{"compound": "CaO", "space_group": "Fm-3m", "system": "cleavage on the (100) plane, cut between atomic planes 2.40 Å apart, with Ca and O outermost on both sides", "method": "DFT-r2SCAN", "remark": "on a k-mesh that may miss the band edges", "calculated band-gap energy at an unrelaxed cleavage opening of 0.15 Å [eV]": 4.26, "calculated band-gap energy at an unrelaxed cleavage opening of 0.3 Å [eV]": 4.22, "calculated band-gap energy at an unrelaxed cleavage opening of 0.45 Å [eV]": 4.19, "calculated band-gap energy at an unrelaxed cleavage opening of 0.6 Å [eV]": 4.16, "calculated band-gap energy at an unrelaxed cleavage opening of 0.8 Å [eV]": 4.14, "calculated band-gap energy at an unrelaxed cleavage opening of 1.05 Å [eV]": 4.12}